{"formula": "Sr2Nb2O7(010) (Cmc21)/SnO(001) (P4/nmm) interface", "xc": "r2SCAN+rVV10 with HSE06 band edges", "VBO (Sr2Nb2O7 − SnO) [eV]": -3.25, "CBO (Sr2Nb2O7 − SnO) [eV]": 0.56}
{"formula": "W(110)/TiSi2(001) (C49 type) interface", "xc": "r2SCAN+rVV10", "interfacial separation [Å]": 2.02}
{"formula": "K(110)/Ti-ended 211 MAX-structured Ti2AlC(0001) interface", "xc": "r2SCAN+rVV10", "interfacial cleavage energy [J/m²]": 1.06, "Wad (capped at 2γ_metal) [J/m²]": 0.26, "θc [degrees]": 0, "interfacial separation [Å]": 3.35}
{"formula": "TmTl(111) (Pm-3m)/YOF(0001) (R-3m) stack", "xc": "r2SCAN+rVV10", "minimum atom–atom distance between film and substrate [Å]": 2.25, "dipole-induced potential shift at the interface [eV]": 1.16}
{"formula": "PtTe2(0001) (P-3m1)/SrGd2O4(001) (Pnma) stack", "xc": "r2SCAN+rVV10", "minimum atom–atom distance between film and substrate [Å]": 2.91, "dipole-induced potential shift at the interface [eV]": 0.38}
{"formula": "MgAu(110) (Pm-3m)/CoSi2(111) (Fm-3m) stack", "xc": "r2SCAN+rVV10", "work of separation (WoS) [J/m²]": 2.28, "minimum atom–atom distance between film and substrate [Å]": 2.42, "ΔΦ (MgAu relative to CoSi2) [eV]": -1.05}
{"formula": "Y4C5(010) (Pbam)/Hf3Te2(001) (I4/mmm) stack", "xc": "r2SCAN+rVV10", "work of separation (WoS) [J/m²]": 0.89, "minimum atom–atom distance between film and substrate [Å]": 3.06, "ΔΦ (Y4C5 relative to Hf3Te2) [eV]": -1.56}
{"formula": "Pbcn W2C(010) on F-43m GaN(110)", "xc": "r2SCAN+rVV10", "remark": "this method failed a lab check: work of separation", "work of separation (WoS) [J/m²]": 3.22}
{"formula": "AlN(10-10) (P63mc)/AgSbF6(100) (Ia-3) stack", "xc": "r2SCAN+rVV10", "work of separation (WoS) [J/m²]": 1.12, "minimum atom–atom distance between film and substrate [Å]": 1.94, "dipole-induced potential shift at the interface [eV]": 0.53}
{"formula": "CoAl(110) on TaB(111) (CrB structure)", "xc": "r2SCAN+rVV10", "interfacial cleavage energy [J/m²]": 4.24, "Wad (capped at 2γ_metal) [J/m²]": 4.24, "θc [degrees]": 54, "interfacial separation [Å]": 1.74}
{"formula": "Fm-3m ThSe(100) on P42/mnm SnO2(100)", "xc": "r2SCAN+rVV10", "remark": "this method failed a lab check: work of separation", "work of separation (WoS) [J/m²]": 2.97}
{"formula": "Ca(111) on Ti2N(111) (anti-rutile structure)", "xc": "r2SCAN+rVV10", "interfacial cleavage energy [J/m²]": 1.46, "Wad (capped at 2γ_metal) [J/m²]": 1.12, "θc [degrees]": 0, "interfacial separation [Å]": 2.55}